First-principles data

With r2SCAN meta-GGA, we obtain for Ta2AgCo3Ni2 (Cmmm) a Θ_D (elastic) of 424.6 K.
With r2SCAN meta-GGA, we obtain for MgCu2SiSe4 (I-42m) a Θ_D (elastic) of 281.4 K.
Calculations on KHfTe2 (R3m) with r2SCAN meta-GGA yield a Θ_D (elastic) of 195.6 K.
With r2SCAN meta-GGA, we obtain for CdSnGePAs (P1) a Θ_D (elastic) of 266.9 K.
With PET-OMat-S (machine-learned potential), we obtain for In5N2P3 (Imm2) a Θ_D (elastic) of 307.2 K.
Calculations on W2Ta2C3 (C2/m) with HSE06 hybrid DFT yield a Θ_D (elastic) of 494.3 K.
With r2SCAN meta-GGA, we obtain for cobalt digermanide (C2/m) a Θ_D (elastic) of 396.6 K.
With r2SCAN meta-GGA, we obtain for LaZr2Pb (Cmcm) (in the LaZr2Sn lattice) a Θ_D (elastic) of 217.6 K.
Calculations on NbTa2Ge2Si4 (Fmm2) with DFT (PBEsol) yield a Θ_D (elastic) of 528.2 K.
With DFT (PBEsol), we obtain for TiZr2Ru4Ge2Si2 (Immm) a Θ_D (elastic) of 409.0 K.
Calculations on MgHg2Zn2Se5 (R3m) with r2SCAN meta-GGA yield a Θ_D (elastic) of 196.3 K.
With r2SCAN meta-GGA, we obtain for Ba2UCdO6 (Fm-3m) a Θ_D (elastic) of 339.9 K.